First-principles data

Formula, Symmetry, Case, Theory, Result
CdSeTe2Zn2, P3m1, -, PBEsol, theoretical lowest direct bandgap 0.171 eV
Ni3Pd2PtSi3, Amm2, -, PBEsol, theoretical bandgap 0.00 eV
L12 PdCu3, Pm-3m, "Pt substituting for Pd, 1 in 8", PBE, substitution energy -0.14 eV
B4MoW, R3m, "neutral tungsten antisite on the molybdenum site, 24-atom cell", LDA, density of states N(E) averaged over approximately E_F ± 0.4 eV 0.276 states/eV per atom